r2SCAN on HSE06 geometries gives the Vac_{O}–H_{i} complex in alpha-quartz GeO2 [P3_121] (charge 0, spin 1/2, about C1 symmetry, nucleus: Ge with 3 O at 1.79 to 1.81 Å, with the most spin) (remark: this charge is never the stable one) a nuclear quadrupole coupling constant CQ of ⁷³Ge of 34.1 MHz and a ∫(ρ↑ − ρ↓) dV over the atom's Voronoi cell of 0.370 electrons.